Calculated properties

ZnSnN2 (space group Pmn21) by PBEsol => configurational energy (Pna21 ordering taken as zero) 91.52 meV atom⁻¹